Simulation summary

When Ca8ZnAl2 [C2/m, monoclinic] is calculated with DFT (r2SCAN), the energy above hull is 9 meV/atom, the cohesive energy is 2.46 eV/atom, the states at Fermi level is 0.27 per eV per atom and the unenhanced Sommerfeld coefficient is 6.9 mJ/(mol K²).
When Cs3NpSb2Te6 [C2/m, monoclinic] is calculated with r²SCAN+rVV10, the energy above hull is 21 meV/atom.